{"formula": "aqueous cleavage of the Si-O bond of Si(OSi(OH)3)F2-OSi(OH)3 (a cluster model of SiO2) by H3PO4", "case": "3 additional explicit water molecules, 1 M etchant, associative mechanism", "xc": "ωB97M-V/SMD//B3LYP-D4", "remark": "this method missed its lab check; in ωB97M-V/SMD it lies below a neighboring minimum, so is no barrier from that side", "Gibbs free energy of the first transition state (Si-O bond formation) relative to the separated reactants at 25 °C [kJ mol⁻¹]": 16.3}
{"formula": "the aqueous cleavage of the Si-H bond of SiH3-H by HF", "case": "3 further explicit waters, etchant at 1 mol/L, associative path", "xc": "r²SCAN-D4/SMD//B3LYP-D4", "remark": "this method missed its lab check; in ωB97M-V/SMD it lies below a neighboring minimum, so is no barrier from that side", "ΔG‡(TS1) relative to separated reactants (Si–F formation + 2 H transfers, 25 °C) [kJ mol⁻¹]": 74.9, "Gibbs free energy of TS2 (Si–H bond cleavage with H transfer) relative to the separated reactants at 25 °C [kJ mol⁻¹]": 62.9}
{"formula": "the aqueous cleavage of the Ti-N bond of Ti(OOH)(OH)2-NHTi(OH)3 (a cluster model of titanium nitride in peroxide) by HO2⁻ (keeping its O-O bond)", "case": "3 further explicit waters, etchant at 1 mol/L, a path on which the metal first binds the new group", "xc": "PBE0-D3(BJ)/SMD//B3LYP-D4", "remark": "this method missed its lab check; no saddle was found, so a constrained structure stands in for it; includes the metal's uptake of water; the metal may hold too few waters; forms with a further bridge, which can be much lower, were left out", "Gibbs free energy of the first transition state (Ti-O bond formation) relative to the separated reactants at 25 °C [kJ mol⁻¹]": -30.7}
{"formula": "breaking of the In-As bond in a cluster model of InAs, In(OH)2(H2O)-AsH2, on reaction with HF in the aqueous phase", "case": "3 additional explicit H₂O, etchant at 1 mol L⁻¹, path starting with binding of the new group at the metal center", "xc": "DLPNO-CCSD(T)/CBS//B3LYP-D4 plus ωB97M-V/SMD solvation", "remark": "this method missed its lab check; no saddle was found, so a constrained structure stands in for it; includes the metal's uptake of water; the metal may hold too few waters", "Gibbs free energy of the first transition state (In-F bond formation) relative to the separated reactants at 25 °C [kJ mol⁻¹]": 21.9}
{"formula": "aqueous H2O2 oxidation of the Si-Ge bond in a Si(OSiH3)(GeH3)2-GeH3 cluster representing SiGe with a native oxide layer", "case": "multistep oxidation in 1 M etchant with 3 extra explicit solvent waters", "xc": "ωB97M-V/C-PCM//B3LYP-D4", "remark": "this method missed its lab check; in ωB97M-V/SMD it lies below a neighboring minimum, so is no barrier from that side", "ΔG‡(TS1) relative to separated reactants (Si–O formation + 2 H transfers, 25 °C) [kJ mol⁻¹]": 89.3}
{"formula": "Ge–Si bond oxidation in Ge(SiH3)(OH)2-SiH3 (SiGe cluster model) by aqueous H2O2", "case": "multistep oxidation in 1 M etchant with 2 extra explicit solvent waters", "xc": "r²SCAN-D4/SMD//B3LYP-D4", "remark": "this method missed its lab check; in ωB97M-V/SMD it lies below a neighboring minimum, so is no barrier from that side", "ΔG‡(TS1) relative to separated reactants (Si–O formation + 2 H transfers, 25 °C) [kJ mol⁻¹]": 62.1, "Gibbs free energy of the second transition state (H transfer) relative to the separated reactants at 25 °C [kJ mol⁻¹]": 63.3}
{"formula": "aqueous cleavage of the Si-Si bond of Si(OH)-Si at a corner of a ten-atom cage cut from silicon and capped with H, as on a (111) face (a cluster model of silicon) by water", "case": "model with 3 extra explicit waters, reacting associatively in pure water", "xc": "r²SCAN-D4/SMD//B3LYP-D4", "remark": "this method missed its lab check; the vibrations don't confirm a saddle", "Gibbs energy of activation for TS1 measured from the separated reactants (Si-O formation and H transfer, 25 °C) [kJ mol⁻¹]": 87.7}
{"formula": "aqueous scission of the silicon–oxygen bond in SiF3-OSiF3 (a molecular model for SiO2) by HF in the presence of H3O⁺", "case": "associative route in 1 M pre-associated etchant with 3 extra explicit solvent waters", "xc": "ωB97M-V/SMD//B3LYP-D4", "remark": "this method missed its lab check; in ωB97M-V/SMD it lies below a neighboring minimum, so is no barrier from that side", "Gibbs energy of activation for TS1 measured from the separated reactants (Si-F formation and H transfer, 25 °C) [kJ mol⁻¹]": 27.5, "Gibbs free energy of the fourth transition state (Si-O bond cleavage) relative to the separated reactants at 25 °C [kJ mol⁻¹]": 25.0}